Calculated properties

Si$_2$Ta [P6$_2$22], P interstitial (P$_{\mathrm{i}}$), PH$_3$ and H$_2$ partial pressures of 1 bar each, compound formation neglected by r²SCAN+rVV10 on rescaled r²SCAN geometries (remark: not checked against measurements) -> log₁₀ c$_{eq}$ (dissolved P atoms per host atom, T = 100 °C) -52.5, log₁₀ c$_{eq}$ (dissolved P atoms per host atom, T = 400 °C) -29.1, log₁₀ c$_{eq}$ (dissolved P atoms per host atom, T = 800 °C) -18.0
non-crystalline In–Ga–Zn oxide with [In]:[Ga]:[Zn] = 4:1:1, O atom (bonded to 3 In and 1 Zn; 2.70 Å from the defect) at an O vacancy holding one H (charge +1; as H on metal; the missing O was bonded to 3 In; nearest metals In at 2.1 Å, In at 2.2 Å, In at 2.2 Å, In at 3.0 Å and In at 3.5 Å) by HSE06 on r²SCAN geometries (remark: such values missed their lab check; a learned potential made the glass) -> C_Q(¹⁷O) -1.22 MHz
Ni [Fm$\bar{3}$m], freestanding 0.4-nm-thick (111)-oriented thin film, 2-layer slab by RPBE on rescaled PBEsol geometries (remark: not checked against measurements) -> formation energy per atom relative to the parent bulk crystal at 0 K 0.567 eV per atom, effective surface energy γ$_{eff}$ at 0 K (excess energy per nominal area) 1.66 J/m²
Ga7AlAs8 [F-43m], Ni on Al's site, an ordered alloy by HSE06 (remark: spin-orbit coupling matters here, and is left out; less sure for a partly filled d or f shell; a charge may not be stable; this method missed its lab check) -> transition level ε(−1/−2) measured from the VBM 1.31 eV, transition level ε(−1/−2) measured down from the CBM 0.18 eV
unsupported (001) nanosheet comprising 6 cationic layers of t-Hf$_{0.5}$Zr$_{0.5}$O$_2$ (P42/nmc), indexing cell: 3.6 × 3.6 × 5.2 Å, cation order: alternating Hf/Zr planes, H$_2$O coverage: 4 per 26 Å² cell on each face by r²SCAN+rVV10 (remark: not checked against measurements; it may have no barrier to the lower form; some molecules are loosely bound and turn easily; sensitive to the arrangement of H; only metastable) -> mean Bader charge of H2O bound to no cations (at the face with the higher vacuum level) 0.00 e, average cation–H$_2$O bond length for H$_2$O coordinated to 2 cations on the higher-vacuum-level face 2.45 Å, mean QTAIM charge of H$_2$O bonded to 2 cations at the surface with the higher vacuum energy level -0.02 e
reactant complex of the gas-phase protolysis Ir(acac)(CO)2 + CH3CH(CH3)OH → Ir(CH3CH(CH3)O)(CO)2 + Hacac, singlet; Hacac: acetylacetone (enol), acac: acetylacetonate by ωB97X-D3(BJ) -> distance between the H and O atoms that become bonded in the reaction 2.11 Å, H-O Mayer bond order (bond formed by the reaction) 0.00
pre-reaction complex of the gas-phase oxidative addition MoBr$_4$ + H$_2$O → MoH(OH)Br$_4$, triplet multiplicity by ωB97X-D3(BJ) -> O-H internuclear distance for the bond broken in going from reactants to products 0.97 Å, O-H MBO (bond broken on reaction) 0.95, distance between the Mo and O atoms that become bonded in the reaction 2.30 Å, Mo-O Mayer bond order (bond formed by the reaction) 0.33, distance between the Mo and H atoms that become bonded in the reaction 2.77 Å, Mo-H Mayer bond order (bond formed by the reaction) 0.00
non-crystalline In–Ga–Zn oxide with [In]:[Ga]:[Zn] = 1:3:6, Zn atom (with a share of the trapped electrons; neighbours O at 2.00, 2.06 and 2.12 Å; nearest metal Ga at 2.55 Å; 2.35 Å from the defect) at interstitial H (charge -1; as a hydroxyl; nearest metals Ga at 2.3 Å, Zn at 2.3 Å, Zn at 2.6 Å, Zn at 2.7 Å and Zn at 2.8 Å) by HSE06 ΔSCF on r²SCAN geometries (remark: not checked against measurements; a learned potential made the glass; metals trap two of the electrons, and in HSE06 such forms are almost never as stable as charge +1; without the cell's charged background, about 0.2 eV higher per unit of positive charge) -> Zn 2p binding energy relative to the average for zinc in the defect-free film 0.00 eV
wurtzite AlN(0001) thin-film capacitor with its top and bottom Pd(001) electrodes shorted together, 8-cation-layer film, fcc Pd electrodes strained to the film's lattice, monodomain, sharp interfaces by PBEsol with a finer k-mesh on r²SCAN+rVV10 geometries (remark: the same calculation in HSE06 missed its lab check) -> n-type Schottky barrier with polarisation pointing away from the interface 3.14 eV, E$_C$ − E$_F$ at the interface that the polarisation points towards 2.70 eV, hole barrier Φ$_h$ at the interface with negative bound polarization charge 1.06 eV, hole injection barrier at the electrode to which the polarization points 1.51 eV
non-crystalline In–Ga–Zn oxide with [In]:[Ga]:[Zn] = 10:1:1, O atom (bonded to 4 In; 3.06 Å from the defect) at an O vacancy (charge 0; the missing O was bonded to 3 In and 1 Ga; nearest metals Ga at 1.7 Å, In at 1.9 Å, In at 2.4 Å, In at 2.9 Å and In at 3.5 Å) by HSE06 on r²SCAN geometries (remark: such values missed their lab check; a learned potential made the glass) -> C_Q(¹⁷O) 2.07 MHz
polar orthorhombic (Pca21) Hf0.5Zr0.5O2 with Be on 3.12% of the cation sites and compensating vacancies on 1.56% of the O sites, (111) film at 0% biaxial strain, one quasi-random Zr16Hf15BeO63 cell, uniform polarization reversal with oxygen crossing the cation planes, through Pbcm by LDA (remark: not checked against measurements) -> energy barrier for polarization reversal 145.8 meV per formula unit, ΔE(reversed − initial), same dopant site occupancy 0.7 meV per formula unit, spontaneous polarization P$_s$ (half the switched charge along c) 70.9 μC/cm2
•N≡Ga3 dangling bond with an added F, near the interface of Al$_2$SiO$_5$ on GaN(0001), distance from interface 2 1.2 Å, within GaN, (000$\bar{1}$) N-face in contact with Al$_2$SiO$_5$ by HISS (remark: one site in one model; shallow levels aren't counted; a lower structure may be missing; the passivant doesn't stay bonded at the defect; the defect moves or rebonds away from this site; its depth differs with its charge) -> charge state with minimum formation energy at the GaN VBM 0.00 e, stable defect charge state at E$_F$ = E$_C$ of GaN -2 e
single V adatom on clean GaN(10$\bar{1}$0) by PBEsol (remark: the same calculation in r2SCAN+rVV10 missed its lab check on metal adatoms; the adatom is metastable, as it's lower once it enters or rearranges the surface; functionals disagree on its spin) -> E$_b$ of the adatom relative to the free atom (negative = bound) -3.938 eV
gas-phase ligand exchange between HfH$_3$F and SiH$_4$ to form HfH$_4$ and SiH$_3$F by ωB97X-D3(BJ) -> ΔS of reaction at 1 bar and 298 K -0.5 J/(mol K), zero-point energy correction to the reaction enthalpy -2.0 kJ/mol
interstitial-type O defect near the boundary of non-crystalline HfO$_2$ on non-crystalline InGaZnO$_4$, 6.9 Å into the amorphous InGaZnO4 from interface 2, bonded to 1 In + 1 O + 1 Zn at charge 0, bonded to 1 Ga + 3 Zn at charge -2, Fermi level at the VBM of amorphous InGaZnO4, against O2 molecules by HSE06 (remark: one site in one model; includes a wider rearrangement of the stack; not checked against measurements) -> formation energy, charge state -1 3.37 eV
HF attack on a SiF$_3$-OSi(OH)$_3$ cluster representing SiO$_2$ with Si–O bond rupture in aqueous medium, 4 additional explicit H₂O, etchant at 1 mol L⁻¹, associative reaction path by LC-ωPBE-D3(BJ)/SMD//B3LYP-D4 (remark: this method missed its lab check; in ωB97M-V/SMD it lies below a neighboring minimum, so is no barrier from that side) -> TS3 free energy referenced to the free reactants (H transfer, 25 °C) -3.5 kJ/mol
o-Hf$_{0.5}$Zr$_{0.5}$O$_2$(100) on a-SiO$_2$, Hf atom (bonded to 1 H at 1.96 Å and 6 O at 1.97 to 2.80 Å; bonded to the added H; 1.3 Å into the orthorhombic Hf0.5Zr0.5O2 from the interface) at an O vacancy with added 2 H (charge 0; 0.3 Å into the amorphous SiO2 from the interface) in a stack by PBEsol ΔSCF on HSE06 geometries (remark: atoms' shifts narrowly missed their lab check; one small model of the interface; the alloy is an ordered stand-in; atoms move off their sites; the frozen core made Hf's shifts 21% too large in test molecules) -> Hf 4f core-level shift (CLS) referenced to the same atom in the defect-free cell -0.18 eV, initial-state term of ΔE$_B$(Hf 4f) relative to the same atom in the defect-free model -0.07 eV, final-state component of the Hf 4f CLS vs. the same atom in the defect-free cell -0.11 eV
HfN [Fm$\bar{3}$m], Ru randomly substituted for Hf, c = 12.0/100 per lattice site, or 24% relative to Hf sites only by PBEsol (remark: not fully relaxed) -> RMS atomic displacement from lattice sites 0.21 Å, largest principal strain against the perfect crystal at equal volume, in any cell, uncertain by up to 2 points 1.6 %
gaseous MoCl4(PMe3)2, name: tetrachlorobis(trimethylphosphine)molybdenum by G0W0@ωB97X-D3(BJ)//ωB97X-D3(BJ) (remark: not checked against measurements) -> electron binding energy of occupied level 19, numbered downward from the highest with degenerate levels taken together 15.2 eV, electron binding energy of occupied level 20, numbered downward from the highest with degenerate levels taken together 15.7 eV, electron binding energy of occupied level 21, numbered downward from the highest with degenerate levels taken together 18.2 eV, electron binding energy of occupied level 22, numbered downward from the highest with degenerate levels taken together 22.8 eV, electron binding energy of occupied level 23, numbered downward from the highest with degenerate levels taken together 23.3 eV, electron binding energy of occupied level 24, numbered downward from the highest with degenerate levels taken together 23.9 eV
(101) twin boundary in monoclinic HfO$_2$ with Si substituted on a Hf site, q = 0, areal solute density of 1 per 0.82 nm² by DD-PBE0 (remark: not checked against measurements) -> Rice-Wang ΔW$_{sep}$ per solute, most favorable free-surface site on either side of the fracture (< 0 embrittling) -0.99 eV
amorphous Ga-Zn-O with Ga:Zn = 1:2, Ga atom (bonded to 4 O; 3.88 Å from the defect) at interstitial H (charge -1; as a hydroxyl; nearest metals Ga at 2.4 Å, Zn at 2.4 Å, Zn at 2.5 Å, Zn at 2.6 Å and Zn at 2.7 Å) by HSE06 on r²SCAN geometries (remark: such values missed their lab check; a learned potential made the glass; metals trap two of the electrons, and in HSE06 such forms are almost never as stable as charge +1) -> gallium-71 quadrupolar coupling C_Q -20.5 MHz
a 4-atom Re cluster on bare MgO(100), lowest form found, unreacted with the surface by PBEsol (remark: the same calculation in r2SCAN+rVV10 missed its lab check) -> E$_b$ = [n E$_{adatom}$/slab − E$_{cluster}$/slab − (n − 1) E$_{slab}$]/n 3.58 eV, energy to remove one atom from the cluster as an isolated adatom 5.69 eV, E/atom above the bulk metal 3.96 eV, E$_b$/n relative to isolated gas-phase atoms (positive = bound) 4.82 eV, fragmentation energy into adsorbed clusters of 2 and 2 atoms 5.61 eV
CSi [P6$_3$mc], Nb_Si at the Si core of the basal-plane 90° Shockley partial dislocation, 4H polytype, Burgers vector 1/3⟨1-100⟩, line along ⟨11-20⟩, glide plane (0001), core structure: glide set, with the double-period reconstruction, one defect per 12.3 Å of line by r2SCAN -> d$_{NN}$(Nb) at the dislocation core, q = +1 2.05 Å, Löwdin atomic charge of Nb at the dislocation core (defect charge state +1) 1.23 e, separation between the most favourable binding site and the centre of the dislocation core in charge state +1 2.0 Å, excess Voronoi volume, in the undecorated dislocation core, of the lowest-energy site for defect charge +1 8.1 %
gaseous PCl2(OEt), name: dichloro(ethoxy)phosphine by G0W0@ωB97X-D3(BJ)//ωB97X-D3(BJ) -> electron binding energy of occupied level 13, numbered downward from the highest with degenerate levels taken together 19.5 eV